Q: What does DFT (PBE) give for BrLa4Pb2 (I-42d)?
A: The density is 7.48 g/cm³, the energy above competing phases is 98 meV/atom, the cohesive energy is 4.22 eV/atom and the states at Fermi level is 0.99 per eV per atom.

Task: estimate the r2SCAN meta-GGA result for B6CrNb2 (P6/mmm) (spin-unpolarized).
Answer: density 6.48 g/cm³, cohesive energy 6.51 eV/atom and states at Fermi level 0.551 per eV per atom

Q: What does DFT (PBEsol) give for Bi3CuSm5 (P63/mcm)?
A: The energy to lift an f electron into the empty bands, in the Hubbard-I limit is 5.6 eV.

Task: estimate the r2SCAN meta-GGA result for CoNi3 (Pnma).
Answer: computed band gap 0.00 eV

Task: estimate the r2SCAN meta-GGA result for LiAg2AlF6 (Fm-3m).
Answer: density 5.45 g/cm³, energy above competing phases -12 meV/atom and cohesive energy 4.30 eV/atom

Q: What does r2SCAN meta-GGA give for Cl11Cu2Na7 (P-1)?
A: The energy of formation is -1.64 eV per atom.

Q: What does r²SCAN+rVV10 give for AuLuSrTe3 (Cmcm)?
A: The density is 7.92 g/cm³ and the cohesive energy is 4.29 eV/atom.

Task: estimate the r2SCAN meta-GGA result for Na3MgNbO5 (P-1).
Answer: energy of formation -2.51 eV per atom

Task: estimate the r2SCAN meta-GGA result for Heusler PbPd2Tm.
Answer: energy of formation -0.76 eV per atom

Task: estimate the DFT (PBEsol) result for NiTi2S4 (Fd-3m).
Answer: volume 16.6 Å³ per atom

Q: What does DFT (PBE) give for IrRbS2 (R-3m)?
A: The net moment is 0.00 μB per atom.

Q: What does GW (G0W0@r²SCAN) give for BaF6Ti (R-3m)?
A: The computed band gap is 8.68 eV.

Q: What does HSE06 hybrid DFT give for AgPbO2Cl (Cmcm)?
A: The net moment is 0.00 μB per atom.

Task: estimate the r2SCAN meta-GGA result for Cu2IO6 (P42/mnm) (element: Li).
Answer: mean binding energy of Li in the voids 3.22 eV per atom, mean voltage on filling with Li 3.22 V, swelling on filling with Li 8.8 %, Li atoms taken up per formula unit 1 and energy above rivals once filled with Li 94 meV per atom

Task: estimate the r2SCAN meta-GGA result for MnPdPt (P4/mmm).
Answer: largest atomic moment 4.01 μB, magnetisation 0.00 T, size of the spin polarisation at Fermi level 0.0 % and lead of parallel spins over the best other order -239 meV per magnetic atom

Q: What does rev-vdW-DF2 give for Br6Tl2Zr (P4/mnc)?
A: The energy of formation is -1.22 eV per atom.